Al2 Cr1 Mn1 Rh4 (space group P4/mmm, tetragonal) by DFT-r2SCAN => elastic constant C13 156.9 GPa, elastic constant C33 302.6 GPa, elastic constant C44 130.3 GPa, largest spin moment on one atom 3.937 μB, orbital moment of the most magnetic element 0.018 μB, Poisson's ratio (Hill average) 0.282
Ca2 Cu1 Ni3 Si1 Sn1 (space group P3m1, trigonal) by MACE-MPA-0 (machine-learned potential) => elastic constant C44 21.37 GPa, Poisson's ratio (Hill average) 0.277, longitudinal speed of sound in a polycrystal 4.608 km/s, transverse speed of sound in a polycrystal 2.560 km/s, elastic Debye temperature 318.2 K
Co4 Ni1 Ru1 Ti4 (space group P4/mmm, tetragonal) by DFT-PBEsol => volume 12.4 Å³ per atom
Cd4 Se2 Sn1 Te3 (space group Imm2, orthorhombic) by DFT-PBEsol => energy of formation -0.35 eV per atom
ordered CdSn₀.₅Ge₀.₅P₁.₅As₀.₅ (space group Pc, monoclinic) by MACE-MPA-0 (machine-learned potential) => energy of formation -0.07 eV per atom
O10 Sr4 Zr3 (space group I4/mmm, tetragonal), +1% uniaxial deformation along [110] by DFT-r2SCAN => mean transverse strain -0.276 %
Al2 B3 In3 P8 (space group P222, orthorhombic) by MS2 => hole mass (harmonic mean over directions) 0.287 m_e
Hg4 N12 P6 S1 (space group I4̄3m, cubic) by PET-OMat-S (machine-learned potential) => volume 13.8 Å³ per atom